Crystal; Space group; Theory; Result
TiV5Mo2 intermetallic; I4/mmm, #139; r²SCAN; "unscreened plasma energy of free electrons 6.35 eV; lowest plasmon 10.66 eV; plasmonic quality −ε1/ε2 at 633 nm 0.03; sunlight absorbed by an opaque piece 35 %; daylight through a 10 nm film 19 %; width of hyperbolic range 0.00 eV"
CoTeSe2; C2/m, #12; r²SCAN; "unscreened plasma energy of free electrons 3.99 eV; least unscreened plasma energy over polarisations 2.33 eV; lowest plasmon 20.11 eV; sunlight absorbed by an opaque piece 44 %; daylight through a 10 nm film 23 %; width of hyperbolic range 0.24 eV"
MgAgGa intermetallic; Pmma, #51; r²SCAN; "unscreened plasma energy of free electrons 7.57 eV; least unscreened plasma energy over polarisations 6.25 eV; lowest plasmon 11.16 eV; plasmonic quality −ε1/ε2 at 633 nm 0.72; sunlight absorbed by an opaque piece 20 %; daylight through a 10 nm film 15 %"
VAl intermetallic; Pmma, #51; r²SCAN; "unscreened plasma energy of free electrons 3.55 eV; least unscreened plasma energy over polarisations 2.49 eV; lowest plasmon 17.97 eV; sunlight absorbed by an opaque piece 43 %; daylight through a 10 nm film 22 %; width of hyperbolic range 0.00 eV"
Mg3Pd4Al2 intermetallic; P-3m1, #164; r²SCAN; "unscreened plasma energy of free electrons 6.88 eV; least unscreened plasma energy over polarisations 5.98 eV; lowest plasmon 15.49 eV; plasmonic quality −ε1/ε2 at 633 nm 1.7; sunlight absorbed by an opaque piece 27 %; daylight through a 10 nm film 58 %"
EuSi; Cmcm; r²SCAN; "unscreened plasma energy of free electrons 2.39 eV; least unscreened plasma energy over polarisations 1.66 eV; lowest plasmon 13.08 eV; sunlight absorbed by an opaque piece 61 %; daylight through a 10 nm film 36 %; width of hyperbolic range 0.00 eV"
Mg8Pt2Ga; C2/m; r²SCAN; "unscreened plasma energy of free electrons 5.09 eV; least unscreened plasma energy over polarisations 4.33 eV; lowest plasmon 12.73 eV; plasmonic quality −ε1/ε2 at 633 nm 0.92; sunlight absorbed by an opaque piece 26 %; daylight through a 10 nm film 23 %"
La8RuIn2; C2/m; r²SCAN; "unscreened plasma energy of free electrons 2.25 eV; least unscreened plasma energy over polarisations 1.92 eV; lowest plasmon 11.10 eV; plasmonic quality −ε1/ε2 at 633 nm 0.14; sunlight absorbed by an opaque piece 38 %; daylight through a 10 nm film 19 %"